AuPt3Ca2Ge4 (C222, no. 21), arsenic on the germanium site (As_Ge) (site 1 of 3), 1 in 12 by PBEsol -> N(E) within ~0.4 eV of EF 0.437 states/eV per atom
PdCr2Te4 (I41/amd), Ti substituting for Cr, 1 in 8 by vdW-DF2 -> N(E) within ~0.4 eV of EF 0.520 states/eV per atom, degree of spin polarisation around EF 21.16 %, total magnetic moment per cell 18.16 Bohr magnetons, largest single-site spin moment (m_max) 2.770 Bohr magnetons